The Si–Be complex (Si$_{B}$–Be$_{B}$) in h-boron nitride (P6$_{3}$/mmc) (at the measured lattice, charge +1, spin 1/2, about C1 symmetry, nucleus: N with 3 B at 1.42 to 1.45 Å, 2.45 Å from the atom with the most spin) was studied in HSE06 hybrid DFT, where its ¹⁴N principal hyperfine coupling constant (smallest in magnitude) equals -0.51 MHz, its ¹⁴N HFC principal value A$_{ii}$ (second largest in magnitude) equals -1.01 MHz, its ¹⁴N HFC tensor principal value of greatest magnitude equals 7.21 MHz and its part of the ¹⁴N hyperfine constant a$_{iso}$ due to core-electron spin polarization equals -2.77 MHz.

Within HSE06 hybrid DFT, Mg on Ga's site next to Mn on Ga's site in wurtzite GaN (P63mc) (charge -1, spin 2, about Cs symmetry, nucleus: N with 1 Mn at 1.89 Å, 2 Ga at 1.92 Å and 1 Mg at 2.09 Å, 1.89 Å from the atom with the most spin) is found to have a ¹⁴N principal hyperfine coupling constant (smallest in magnitude) of -0.05 MHz, a ¹⁴N HFC principal value A$_{ii}$ (second largest in magnitude) of 1.02 MHz, a ¹⁴N HFC tensor principal value of greatest magnitude of -5.87 MHz and a part of the ¹⁴N hyperfine constant a$_{iso}$ due to core-electron spin polarization of 1.30 MHz.